DFT results

According to r²SCAN, VTaSe4 (space group P2/c) (remark: doubtful) has a lowest optical phonon at the zone centre (negative if imaginary) of -130.2 cm⁻¹.